HSE06 gives a Hf atom (bonded to 5 O at 1.93 to 2.13 Å; 2.0 Å from the defect's centre; 1.3 Å into the amorphous HfO2 from the interface) at an O vacancy (charge +2; 0.3 Å into the amorphous HfO2 from the interface) in a stack of amorphous HfO2 on amorphous SiO2 (remark: one small model of the interface; includes a wider rearrangement of the stack; atoms move off their sites) an intrinsic-atomic-orbital (IAO) charge of Hf (ground state) of 1.58 e.